reaction CH3CH2I* → CH3CHI* + H* on Ru(0001) precovered with 1.3 DMPD per nm², 1.59 nm² cell, dmpd: 2,4-dimethylpentadienyl | harmonic transition-state theory on RPBE//rev-vdW-DF2 (remark: any barrier to entering the layer is left out; only an estimate, as no saddle converged; further bonds break past the saddle) | log10 of the probability of reaction per impinging gas molecule at 300 °C, provided the layer does not block it -10.9
the reaction Al(CH3)3* → Al(CH3)2* + CH3* on Rh(111) precovered with 1.3 hfac per nm², 1.57 nm² cell, hfac: hexafluoroacetylacetonate | harmonic transition-state theory on optB88-vdW//rev-vdW-DF2 (remark: the same calculation in rev-vdW-DF2 missed its lab check on clean surfaces' barriers; may be too fast, as any rise to the separated fragments isn't counted) | log10 of the probability of reaction per impinging gas molecule at 300 °C, provided the layer does not block it 0.0
HCOOH* dissociation into HCO* and OH* on Mo(321) with 1.2 preadsorbed C6H6 per nm², 1.67 nm² surface supercell | harmonic transition-state theory on r2SCAN+rVV10//rev-vdW-DF2 (remark: the same calculation in rev-vdW-DF2 missed its lab check on clean surfaces' barriers; any barrier to entering the layer is left out) | log10 of the probability of reaction per impinging gas molecule at 300 °C, provided the layer does not block it 0.0
reaction Ir(C2H4)2(acac)* → Ir(C2H4)2* + acac* on Ir(211) precovered with 6.6 CH3 per nm², 1.82 nm² cell, acac: acetylacetonate | harmonic transition-state theory on RPBE//rev-vdW-DF2 (remark: the barrier may be far too high, as the path may not begin at the reactant's lowest pose; any barrier to entering the layer is left out; DFT didn't follow the whole path; may be too fast, as any rise to the separated fragments isn't counted) | log10 of the probability of reaction per impinging gas molecule at 300 °C, provided the layer does not block it -43.2